formula & symmetry & system & theory & energy difference ΔE with respect to the unstrained lattice [meV per atom] & average in-plane stress (tensile positive) [GPa] \\
\hline
YbPd2Pt & P4/mmm & -0.8% biaxial strain in the (001) plane & SevenNet-0 (machine-learned potential) & 0.823 & -0.980 \\
Bi$_2$InO$_4$F & C2/m & +1.6% biaxial strain in the (001) plane, other dimensions held & PBEsol+D3(BJ) & 6.127 & 4.252 \\